Sr4CuPd3 (Pm); DFT (PBEsol); average distance between Cu and its 3 nearest neighbours: 2.462 angstrom; average distance between Pd and its 3 nearest neighbours: 2.570 angstrom
GeLa₂O₉Zr₂ (C2/m), point defect N_O (site 3 of 7), 1/18 substitution; r2SCAN+D3(BJ)-ATM; ΔE_sub: 4.95 eV